Formula, Symmetry, Method, Magnetic moment [μB per atom]
Ta3W2B12, R-3m, r²SCAN, 0.0
VCoGe, F-43m, r²SCAN, 0.0
Hg3In6P5S4, I-4m2, r²SCAN+rVV10, 0.0
CaPbFeNbO6, R3, r²SCAN+U, 0.0
BaZnP2Se6, P312, HSE, 0.0
In4O5(NO3)2, C2/c, r²SCAN+rVV10, 0.0
HgZnAsBr, Pna21, r²SCAN+rVV10, 0.0
PtTiO4, I41md, r²SCAN, 0.0